{"formula": "NbNiAl", "sg": "Cmcm", "xc": "DFT-r2SCAN", "remark": "the magnetic order is undecided", "magnetization M [μB per atom]": 0.28}
{"formula": "cubic CuFe2O4", "experiment": "saturation moment per atom = 0.186 μB (spinel, 0 K)", "xc": "r2SCAN+rVV10", "remark": "the magnetic order is undecided", "magnetization M [μB per atom]": 0.14}
{"formula": "Ba2CoO3I", "sg": "Pmc21", "xc": "r2SCAN+U+rVV10", "magnetization M [μB per atom]": 0.00}
{"formula": "LiCoO2", "sg": "C2", "xc": "DFT-r2SCAN", "remark": "the magnetic order is undecided", "magnetization M [μB per atom]": 0.20}
{"formula": "Li2CoSe2", "sg": "Pmma", "xc": "DFT-r2SCAN", "magnetization M [μB per atom]": 0.00}
{"formula": "InVI3", "sg": "R-3", "xc": "r2SCAN+rVV10", "remark": "the magnetic order is undecided", "magnetization M [μB per atom]": 0.60}
{"formula": "TaNi6Al", "sg": "P63/mmc", "xc": "DFT-r2SCAN", "magnetization M [μB per atom]": 0.00}
{"formula": "NaAgMnTe2", "sg": "Fdd2", "xc": "DFT-r2SCAN", "magnetization M [μB per atom]": 0.00}
{"formula": "DyCo2B2", "sg": "I4/mmm", "xc": "DFT-PBE", "remark": "4f moments left out", "magnetization M [μB per atom]": 0.00}
{"formula": "Sr2La3Sb3", "sg": "P63/mcm", "xc": "DFT-PBE", "magnetization M [μB per atom]": 0.00}
{"formula": "CsAgCdS2", "sg": "Cmme", "xc": "r2SCAN+rVV10", "magnetization M [μB per atom]": 0.00}
{"formula": "La2TaN2", "sg": "P4/nmm", "xc": "DFT-r2SCAN", "magnetization M [μB per atom]": 0.00}
{"formula": "MoFeSi", "sg": "Pnma", "xc": "DFT-r2SCAN", "magnetization M [μB per atom]": 0.00}
{"formula": "YFe2S4", "sg": "P-1", "xc": "DFT-r2SCAN", "magnetization M [μB per atom]": 0.00}
{"formula": "Zr5Sn3Sb", "sg": "P63/mcm", "xc": "DFT-r2SCAN", "magnetization M [μB per atom]": 0.00}
{"formula": "CoSO4·H2O", "sg": "C2/c", "xc": "r2SCAN+rVV10", "magnetization M [μB per atom]": 0.00}
{"formula": "EuB3O6", "sg": "C2/c", "xc": "DFT-r2SCAN", "remark": "the magnetic order is undecided", "magnetization M [μB per atom]": 0.60}
{"formula": "stannite Cu2ZnGeSe4", "sg": "I-42m", "xc": "DFT-r2SCAN", "magnetization M [μB per atom]": 0.00}
{"formula": "Na2ZrGeSe4", "sg": "P2/c", "xc": "r2SCAN+rVV10", "magnetization M [μB per atom]": 0.00}
{"formula": "Ni5F12", "sg": "P312", "xc": "r2SCAN+U", "magnetization M [μB per atom]": 0.00}
{"formula": "YCo5", "sg": "Imma", "experiment": "YCo5 (CaCu5 type, P6/mmm): saturation moment per atom = 1.37 μB (1.4 K)", "xc": "DFT-r2SCAN", "magnetization M [μB per atom]": 1.31}
{"formula": "GeSi2N4", "sg": "Fd-3m", "xc": "DFT-PBE", "magnetization M [μB per atom]": 0.00}
{"formula": "PaUO4Cl2", "sg": "P-1", "xc": "r2SCAN+rVV10", "magnetization M [μB per atom]": 0.00}
{"formula": "CrRuRhSb", "sg": "F-43m", "xc": "DFT-r2SCAN", "magnetization M [μB per atom]": 1.01}